[r2SCAN meta-GGA] Sc5CSe4 (space group I4/mmm): reflectance at 450 nm = 23 %, reflectance at 550 nm = 24 %, reflectance at 633 nm = 20 %, reflectance at 650 nm = 19 %
[r2SCAN meta-GGA] LuAu3 (space group Pmmn): reflectance at 450 nm = 48 %, reflectance at 550 nm = 61 %, reflectance at 633 nm = 65 %, reflectance at 650 nm = 65 %
[r2SCAN meta-GGA] Sc6C2NSe3 (space group C2/m): reflectance at 450 nm = 35 %, reflectance at 550 nm = 37 %, reflectance at 633 nm = 35 %, reflectance at 650 nm = 35 %
[r2SCAN meta-GGA] Zn3Ni2Ti2 (space group R-3m): reflectance at 450 nm = 46 %, reflectance at 550 nm = 51 %, reflectance at 633 nm = 60 %, reflectance at 650 nm = 60 %
[r2SCAN meta-GGA] Ni3Ho2B6 (space group Cmmm): reflectance at 450 nm = 48 %, reflectance at 550 nm = 51 %, reflectance at 633 nm = 58 %, reflectance at 650 nm = 59 %
[r2SCAN meta-GGA] Ag2Mg6Ba (space group P4/mmm): reflectance at 450 nm = 81 %, reflectance at 550 nm = 78 %, reflectance at 633 nm = 77 %, reflectance at 650 nm = 78 %
[r2SCAN meta-GGA] Au2Nb4CN (space group P-3m1): reflectance at 450 nm = 56 %, reflectance at 550 nm = 54 %, reflectance at 633 nm = 54 %, reflectance at 650 nm = 54 %
[r2SCAN meta-GGA] MoVHf (space group Imma): reflectance at 450 nm = 63 %, reflectance at 550 nm = 65 %, reflectance at 633 nm = 62 %, reflectance at 650 nm = 62 %
[r2SCAN meta-GGA] ScHfNiCu (space group F-43m): reflectance at 450 nm = 42 %, reflectance at 550 nm = 36 %, reflectance at 633 nm = 39 %, reflectance at 650 nm = 40 %
[r2SCAN meta-GGA] Sc5RuAl2 (space group Pbam): reflectance at 450 nm = 50 %, reflectance at 550 nm = 51 %, reflectance at 633 nm = 55 %, reflectance at 650 nm = 55 %
[r2SCAN meta-GGA] MgZr4Au5 (space group P4/mmm): reflectance at 450 nm = 44 %, reflectance at 550 nm = 49 %, reflectance at 633 nm = 56 %, reflectance at 650 nm = 58 %
[r2SCAN meta-GGA] Ca4Ir8As7 (space group P21/m): reflectance at 450 nm = 44 %, reflectance at 550 nm = 46 %, reflectance at 633 nm = 46 %, reflectance at 650 nm = 46 %